Simulation summary

Pd5Cd2In [I4/mmm]
functional: r²SCAN
electrical resistivity due to phonon scattering at 300 K in the direction of highest conductivity (r²SCAN plus any spin-orbit coupling correction): 5.13 μΩ·cm

LaCoSiN [P4/nmm]
functional: r²SCAN
electrical resistivity due to phonon scattering at 300 K in the direction of highest conductivity (r²SCAN plus any spin-orbit coupling correction): 32.61 μΩ·cm

Zr3C2N [P-3m1]
functional: r²SCAN
electrical resistivity due to phonon scattering at 300 K in the direction of highest conductivity (r²SCAN plus any spin-orbit coupling correction): 10.51 μΩ·cm

CaRhIn [Pnma]
functional: r²SCAN
electrical resistivity due to phonon scattering at 300 K in the direction of highest conductivity (r²SCAN plus any spin-orbit coupling correction): 15.36 μΩ·cm